DFT results

With r²SCAN+SOC, we obtain for a neutral Ga antisite on the P site (site 1 of 6) in Ga7P6As (R3m) (42-site supercell) a calculated energy gap between occupied and unoccupied states of 0.000 eV. With DFT-PBEsol, we obtain for NaBH3 (P-1) a polycrystalline transverse sound velocity of 2.746 km/s and a Debye temperature from elastic constants of 434.8 K.